Ag2ScAlHf2Se8 [P222_1] / HSE06 / total magnetic moment per atom: 0.00 μ_B/atom
As2Te3 [P-3c1] / r2SCAN+rVV10 / total magnetic moment per atom: 0.00 μ_B/atom
CuInMo2O8 [C2/m] / r2SCAN / total magnetic moment per atom: 0.00 μ_B/atom
Ni26Pt6Ge30BAs [Pm] / r2SCAN / total magnetic moment per atom: 0.00 μ_B/atom
Zr3PbB5 [P-6m2] / r2SCAN / total magnetic moment per atom: 0.00 μ_B/atom
Mg2Zr7C3N6 [P-31m] / PBEsol / total magnetic moment per atom: 0.00 μ_B/atom
Y2C3Te [C2/m] / r2SCAN+rVV10 / total magnetic moment per atom: 0.00 μ_B/atom
CsRbLiGaAs2 [Cmce] / HSE06+D3 / total magnetic moment per atom: 0.00 μ_B/atom
Cu3VO4 [I-42m] / PBEsol / total magnetic moment per atom: 0.00 μ_B/atom
Na6O(SO4)2 [Fm-3m] / r2SCAN / total magnetic moment per atom: 0.00 μ_B/atom
MoGa3Al [R-3m] / r2SCAN+rVV10 / total magnetic moment per atom: 0.00 μ_B/atom
Mg4Ti3O10 [C2] / r2SCAN / total magnetic moment per atom: 0.00 μ_B/atom
AgSe [P6_3mc] / r2SCAN / total magnetic moment per atom: 0.00 μ_B/atom
AgPt2Se4 [P2/m] / r2SCAN / total magnetic moment per atom: 0.00 μ_B/atom
LiPtRhO4 [P2/m] / r2SCAN / total magnetic moment per atom: 0.00 μ_B/atom
In4PbBi2Te [P4mm] / r2SCAN+rVV10 / total magnetic moment per atom: 0.00 μ_B/atom